| Formula | Space group | Case | Method | Remark | Result |
|---|---|---|---|---|---|
| Fe3Ni4 | C2/m | -1% biaxial strain in the (100) plane | PET-OMat-S (machine-learned potential) | - | volume 11 Å³/atom |
| PbFeCO2 | P4/mmm | - | SevenNet-0 (machine-learned potential) | - | volume 12 Å³/atom |
| MgAlCH | P4/mmm | -0.75% uniaxial strain along [110] | SevenNet-0 (machine-learned potential) | doubtful: it relaxed to a cell whose proportions differ from the given one's by over 8%; without LO-TO splitting | top optical phonon 1148 cm-1 |
| lithium niobate-type TiFeO3 | - | +2.25% biaxial strain in the (0001) plane, other dimensions held | DFT-PBEsol | doubtful | density of states within about 0.2 eV of the Fermi level 0.464 states/eV per atom; spin polarisation near the Fermi level -100 % |
| In7P5As2 | C2 | C2 order with 52% unlike pairs | GFN1-xTB (tight binding) | - | energy relative to the C2 order with 48% unlike pairs -1.695 meV/atom |
| ordered K0.5Li0.5TaO3 | R3 | - | MACE-MPA-0 (machine-learned potential) | - | elastic constant C11 152.1 GPa; elastic constant C12 9.44 GPa; elastic constant C13 33.23 GPa; elastic constant C33 199.5 GPa; elastic constant C44 -40.16 GPa |
| ZrSb2 | Fddd | -0.75% biaxial strain in the (100) plane | MACE-MPA-0 (machine-learned potential) | - | energy relative to the unstrained cell 1.476 meV/atom; mean in-plane stress, positive in tension -1.405 GPa |
| Ge2BiSbS5 | Cm | -0.5% uniaxial strain along [001] | PET-OMat-S (machine-learned potential) | - | volume 25 Å³/atom |